crystal & symmetry & case & method & result \\
\hline
antimony selenoiodide & Pnma, orthorhombic & - & r2SCAN+rVV10 & lowest optical phonon frequency at Γ 9 cm-1; top of the phonon spectrum at Γ with the LO–TO correction applied 228 cm-1 \\
Nb$_2$BeBP & Pmm2, orthorhombic & - & r²SCAN & magnetization M 0.00 μB/atom \\
BaAg2Tl & Pmma & - & anisotropic Eliashberg theory in PBEsol & anisotropic Eliashberg T$_c$ 0.6 K \\
lithium platinate & C2/m, monoclinic & temperature: 300, grain: 20 & Boltzmann equation in PET-MAD (on a structure that the potential relaxed and DFT didn't) & cutoff MFP giving half of the total lattice thermal conductivity at 300 K by the BTE with a machine-learned force field 11.6 nm; average lattice thermal conductivity at 300 K for a grain size of 20 nm (BTE, machine-learning potential) 2.1 W/mK \\